| crystal | space group | functional | result |
|---|---|---|---|
| NaTiI₄ | P2/m, no. 10 | r2SCAN+U+rVV10 | formation energy per atom -1.09 eV/atom |
| Nb₆SnTe | Pm3̄, no. 200 | DFT-r2SCAN | N(E_F) with SOC 0.32 per eV per atom |
| MgZnSe₂ | P3m1, no. 156 | r2SCAN+rVV10 | CBM effective mass 0.17 m0 |
| CuFeAsO6 | C2/c | r2SCAN+U | stiffness matrix element C46 -2.5 GPa |